Calculated properties

Formula; Space group; System; Method; Remark; Result
rhombohedral lithium metaniobate; R3c, #161; Cr at an interstitial site; r²SCAN with HSE06 band edges; "a lower state may be missing; less sure for a partly filled d or f shell; the host's gap is unsure; the guest may have taken a host atom's site"; "transition level above valence band (+3/+2) 4.17 eV; transition level below conduction band (+3/+2) 0.86 eV"
180° DW on (110) in o-Hf0.5Zr0.5O2 (Pca21); -; a twin that exchanges a and b, by the operation (b,a,-c), cations ordered in planes that alternate along c; HSE06 on r²SCAN+rVV10 geometries; not checked against measurements; "calculated band gap (of a single domain, on the supercell's k-mesh) 5.63 eV; calculated band gap (with the walls, on the supercell's k-mesh) 5.47 eV; valence band edge relative to a single domain's 0.16 eV; conduction band edge relative to a single domain's 0.00 eV"
the reaction MoO2(NH)Cl2* → MoO2(HCl)NCl* on Mo/N-terminated β-Mo2N(001); -; -; rev-vdW-DF2; this method puts whole depositions too far uphill; reaction energy (each species adsorbed separately) 1.26 eV
OH-terminated amorphous SiO2 (4.1 OH nm⁻²); -; "band of the Si-O stretch of OH bonded to Si (mixed with the bend of OH bonded to Si; wag of SiH2 bonded to two O; the lower in wavenumber of 2 such; one mode per cell) at the reacting site after the step O-H* + O-SiH3* → (O)2SiH2* + H2 (earlier: SiH3(NiPr2) binds at O-H and loses NiPr2 as HNiPr2), lateral cell size 1.5 nm²"; rev-vdW-DF2; "one small patch, and a learned potential made the glass; the product may have lower forms"; mean length of the stretching bonds 1.619 Å